Simulation summary

When monoclinic KRb3Pd6Te8 in C2, No. 5 is calculated with GGA-PBE, the mean distance from Rb to its 15 nearest neighbours is 3.991 Å and the mean distance from K to its 15 nearest neighbours is 3.960 Å.